Crystal; Space group; Theory; Formation energy [eV/atom]
orthorhombic Al3As2B4P5; No. 44; rMS-RPBEl; -0.26
monoclinic LaO6Sr2Ta; No. 12; MACE-MPA-0 (machine-learned potential); -3.26